| crystal | space group | case | theory | remark | result | expt. |
|---|---|---|---|---|---|---|
| CdMgSSe | P3m1, #156 | - | PBEsol | - | energy of formation -0.93 eV per atom | - |
| ordered In0.5Ga0.5S | - | two-dimensional (2D) nanosheet, double layer, interlayer rotation 180°, S–S eclipsed across the interface | PBEsol+D3(BJ) | doubtful | ionization potential 6.33 eV | - |
| TiCuNiAl | P4mm, #99 | - | PBE | - | density of states within about 0.4 eV of the Fermi level 0.801 states/eV per atom; spin polarisation near the Fermi level 9.26 %; largest spin moment on one atom 0.364 μB | - |
| PbSnSeTe | R3m, #160 | - | MACE-MPA-0 (machine-learned potential) | - | volume 31.7 Å³ per atom | - |
| Ti4Si2PbGe | Pmmm | 2 + 2 superlattice | PBE | doubtful: the cells may differ in a second way, such as a distortion that only some of them made, so their differences needn't come from the stated change | energy of formation -0.26 eV per atom | - |
| ScNb | P-3m1, #164 | (4+4) SL | MACE-MPA-0 (machine-learned potential) | - | volume 21.4 Å³ per atom | - |
| VSe2 | P-3m1 | - | LDA | not the ground state | net moment 0.00 μB per atom | - |
| AgCuPdSn | Pm | - | PBEsol | - | volume 15.9 Å³ per atom | - |
| rutile HfO2 | P4_2/mnm, #136 | - | PBEsol | - | energy of formation -3.63 eV per atom | HfO2 (monoclinic, P21/c): formation enthalpy = -1113 kJ/mol (298 K) |
| CuNiMnIn | P4/nmm | 1 + 1 superlattice | PBEsol | - | net moment 0.96 μB per atom | - |
| Ge2SbScSe5 | - | sheet | rev-vdW-DF2 | - | computed band gap 0.77 eV | - |
| ScSbSe2Te | - | sheet, two layers, parallel, Te over Se | HSE06 | doubtful | electron affinity 3.80 eV | - |
| HfZrSO | P-6m2 | 2 + 2 superlattice | r2SCAN | - | density of states within about 0.4 eV of the Fermi level 0.110 states/eV per atom | - |
| Mg2Cu4SnSi | P-6m2, #187 | (1+1) SL | PBE | - | density of states within about 0.4 eV of the Fermi level 0.239 states/eV per atom | - |
| Mn2Co2SbAs | P-4m2, #115 | (1+1) SL | optB86b-vdW | doubtful: it includes the strain energy of another functional's geometry | energy of formation -0.10 eV per atom | - |
| TaS2 | - | sheet, two layers, parallel, S over a deeper S | PBE | - | density of states within about 0.2 eV of the Fermi level 0.488 states/eV per atom | - |
| Hf2GeSiO8 | Cmmm, #65 | - | PBEsol | - | energy of formation -2.86 eV per atom | - |
| Sr2N | R-3m, #166 | - | WC | doubtful: it includes the strain energy of another functional's geometry | energy of formation -0.66 eV per atom | - |
| ordered Mg0.5Zn0.5O | P-4m2, #115 | (1+1) SL | PBEsol | - | volume 11.9 Å³ per atom | - |
| WTiIr2 | Pmm2, #25 | - | PBE | - | density of states within about 0.4 eV of the Fermi level 0.912 states/eV per atom | - |
| SiGe | Pmma | 4 + 4 superlattice | LAK | - | volume 22.2 Å³ per atom | - |
| GaTe | - | two-dimensional (2D) nanosheet, 180°-twisted bilayer with Te in the hollow position | r2SCAN+rVV10 | - | ionization potential 5.03 eV | - |
| BaFCl | P4/nmm, #129 | - | PBE+SOC | - | computed band gap 5.83 eV | - |
| MgZnSi2S6 | P1, #1 | (1+1) SL | PET-OMAD-S+D3(BJ) (machine-learned potential) | - | energy of formation -0.89 eV per atom | - |
| Cd2AsCl | P3m1 | - | PBEsol | - | volume 28.7 Å³ per atom | - |
| Bi2S3 | - | two-dimensional (2D) nanosheet, bilayer, parallel stacking, S over Bi | PBE+D3(BJ) | - | binding energy of the two layers 0.311 J/m² | - |
| BaSrCa2N2Cl2 | R3m | 2 + 2 superlattice | PBE | - | density 3.755 g/cm³; mean distance to the nearest neighbour 2.664 Å; lattice constant a 3.822 Å; lattice constant c 84.72 Å; mean distance from Sr to its 3 nearest neighbours 2.580 Å; mean distance from Ba to its 3 nearest neighbours 2.683 Å | - |
| Co2Zn2O2TeSe | P3m1 | 1 + 1 superlattice | PBE | - | spin polarisation near the Fermi level -76.90 %; largest spin moment on one atom 2.179 μB | - |
| Ge4SSeTe2 | Pm, #6 | - | LDA | doubtful: it includes the strain energy of another functional's geometry | energy of formation -0.12 eV per atom | - |
| MoSe2 | - | sheet | PBE+D2 | - | electron affinity 3.74 eV | - |
| NbWMo | Fmm2 | - | PBE | - | density of states within about 0.4 eV of the Fermi level 0.509 states/eV per atom | - |
| SrCaN | P2/c, #13 | (2+2) SL | PBEsol | - | volume 26.0 Å³ per atom | - |